Calculations on interstitial oxygen at the Σ = 5 (210)[001] symmetrical tilt grain boundary in fluorite-type NiSi2 (preferred interstitial site, areal solute density 1/1.30 nm⁻²) with r²SCAN (remark: not checked against measurements) yield a segregation energy relative to an interstitial site in bulk NiSi2 (negative = favourable) of -2.06 eV.
Calculations on interstitial H at the coincidence interface of Si-terminated NiSi2(111) with Ti-terminated TiN(111) (one solute atom per 0.88 nm², matched at 7:12 surface cells, rotated by 10.9°, TiN strained by -2.8% and -2.8%) with RPBE (remark: not checked against measurements; an idealized interface, with no sites tried inside the TiN) yield a segregation energy for the energetically preferred site, interstitial solute in bulk NiSi2 as reference (negative = stable segregation) of -1.81 eV.